First-principles data

DFT (r2SCAN) run on Ba1 Mn1 P2 S8 (11-20) in No. 147, 8.7 Å thick film finished: largest local spin magnetic moment μ_spin = 3.868 μB
DFT-LDA run on Cr1 O6 Os1 Tl1 in No. 149 (remark: doubtful: the moment doesn't fit the electron count, so bands are partly filled on this k-mesh) finished: largest local spin magnetic moment μ_spin = 1.415 μB
PBEsol+SOC run on Co1 O2 Rb5 Te1 in No. 123 finished: largest local spin magnetic moment μ_spin = 1.732 μB, max. abs. orbital moment on a single atom = 0.025 μB
DFT (PBEsol) run on Cu1 Ho3 S7 Si1 in No. 173 finished: largest local spin magnetic moment μ_spin = 3.722 μB
hybrid DFT (HSE06) run on tetragonal Sr2CoOsO6 finished: largest local spin magnetic moment μ_spin = 2.714 μB
DFT (PBEsol) run on Co2 Ge1 La2 Si1 in No. 99 finished: largest local spin magnetic moment μ_spin = 0.405 μB
M06-SX run on Fe1 Mg2 O4 in No. 141 finished: largest local spin magnetic moment μ_spin = 3.788 μB
DFT-LDA run on KIrF6 in R-3m, (11-20) surface, 7.6 Å film finished: largest local spin magnetic moment μ_spin = 1.169 μB
hybrid DFT (HSE06) run on MgIn2VO6 in R3 finished: largest local spin magnetic moment μ_spin = 0.977 μB
BEEF-vdW run on Sr3LaFe4O12 in Im-3m, neutral N interstitial, 40-atom cell finished: largest local spin magnetic moment μ_spin = 3.130 μB
AM05 run on Co1 Cr2 Ga1 O6 in No. 146 finished: largest local spin magnetic moment μ_spin = 2.691 μB
DFT-LDA run on Ge1 Mn2 Se4 (101) in No. 121, 10.1 Å thick film (remark: not the ground state) finished: largest local spin magnetic moment μ_spin = 4.175 μB
hybrid DFT (HSE06) run on As1 I6 Mn1 Tl1 in No. 149 finished: largest local spin magnetic moment μ_spin = 4.498 μB
hybrid DFT (HSE06) run on B5 H3 O11 Sr2 in No. 5, F_O center (site 6 of 6), sublattice concentration 1/22 (remark: doubtful: the result may have an error that comes from the set-up or the analysis) finished: largest local spin magnetic moment μ_spin = 0.039 μB
DFT (r2SCAN) run on Al4 Co3 Rh1 in No. 123, neutral Vac_Co center (site 1 of 2), 32-atom supercell finished: largest local spin magnetic moment μ_spin = 0.596 μB
DFT (PBEsol) run on Ge4 Mn1 Se5 (100) in No. 79, 8.7 Å thick film finished: largest local spin magnetic moment μ_spin = 4.099 μB
rVV10 run on MoO2Cl2 (molybdenum(VI) dichloride dioxide) in No. 9, neutral Vac_Cl center (site 2 of 2), 30-atom supercell (remark: doubtful: the result may have an error that comes from the set-up or the analysis) finished: largest local spin magnetic moment μ_spin = 0.311 μB
r2SCAN+rVV10 run on Ba1 F6 Re1 in No. 166 finished: largest local spin magnetic moment μ_spin = 1.761 μB
DFT (r2SCAN) run on I1 Li1 Ni2 O6 in No. 146 finished: largest local spin magnetic moment μ_spin = 1.575 μB
DFT (PBEsol) run on Ge2 Ni2 Sm1 (100) in No. 139, 4.1 Å thick film (remark: doubtful: the result may have an error that comes from the set-up or the analysis) finished: largest local spin magnetic moment μ_spin = 5.561 μB
HISS run on PtV2Se6 in C2/m finished: largest local spin magnetic moment μ_spin = 1.762 μB
DFT (PBEsol) run on LiRuF6 in P312 finished: largest local spin magnetic moment μ_spin = 2.058 μB
DFT (r2SCAN) run on Pd3 Sb4 U3 in No. 220 finished: largest local spin magnetic moment μ_spin = 2.131 μB
hybrid DFT (HSE06) run on Cs2NaTiBr6 in Fm-3m finished: largest local spin magnetic moment μ_spin = 0.913 μB